First-principles data

[HSE] HfZrO4 (hafnium zirconium oxide) (Pc, No. 7), (F_O–F_O) defect complex, polar orthorhombic phase, Hf and Zr in alternate (001) planes, charge +1, spin 1/2, on the O site with 1 Hf and 2 Zr at a mean 2.11 Å and the O site with 2 Hf and 1 Zr at a mean 2.11 Å, about C1 symmetry, nucleus: Zr with 7 O at 2.06 to 2.26 Å, 3.42 Å from the atom with the most spin (remark: hardly checked against measurements for such a metal; this charge is never the stable one; the orbital term is left out, and may be large; the isotropic part lacks core polarization): Zr-91 spin-dipolar hyperfine constant A_dip (A∥ = A_iso + 2A_dip) = 1.13 MHz
[DD-PBE0 on HSE06 geometries] monoclinic ZrO2, (Mg_Zr–v_O) defect complex, charge -1, spin 1/2, on the O site with 3 Zr at a mean 2.09 Å, about C1 symmetry, nucleus: Zr with 6 O at 2.05 to 2.26 Å, 3.43 Å from the atom with the most spin (remark: hardly checked against measurements for such a metal; the orbital term is left out, and may be large; the isotropic part lacks core polarization): Zr-91 spin-dipolar hyperfine constant A_dip (A∥ = A_iso + 2A_dip) = -11.9 MHz
[DD-PBE0 on HSE06 geometries] ZrSiO4 (I41/amd, No. 141), (Al_Si–H_i) defect complex, charge -1, spin 1/2, about C1 symmetry, nucleus: Zr with 8 O at 2.17 to 2.34 Å and 1 H at 2.49 Å, with the most spin (remark: hardly checked against measurements for such a metal; this charge is never the stable one; the orbital term is left out, and may be large; the isotropic part lacks core polarization): Zr-91 spin-dipolar hyperfine constant A_dip (A∥ = A_iso + 2A_dip) = 26.8 MHz